Computed values

Q: What does PBEsol give for the band of the antisymmetric Si-H stretch of SiH2 bonded to C and Si (one mode per cell) at the reacting site after the step Si2H6(g) → Si2H5* + H* (at the two atoms of one dimer (bare Si and bare C)) on clean 2×1-reconstructed Si(001) surface (2.4 nm² supercell) (remark: not checked against measurements; the product may have lower forms; rough, from few k-points)?
A: The infrared intensity (per cell, summed over both in-plane directions) is 140 km/mol.

Task: estimate the PBEsol result for the band of the bend of CH bonded to two C and Hf (mixed with the C-C stretch of CH bonded to two C and Hf; the 4th highest in wavenumber of 6 such; 2 modes per cell) at the reacting site after the step O-H* + HfCp(NMe2)3 → O-Hf(C5H5)(NMe2)2* + HNMe2 on (101)-oriented alpha-cristobalite SiO2 with 4.9 Q3 Si-OH surface sites per nm² (1.6 nm² supercell) (remark: not checked against measurements; the product may have lower forms).
Answer: infrared intensity (per cell, field normal to the surface) 16 km/mol